Calculated properties

vdW-DF3-opt1 run on Hf₂ZnC, slab model of the (10-10) surface, thickness ≈ 8 Å, indices referred to the ordered cell finished: E_vac − EF = 3.99 eV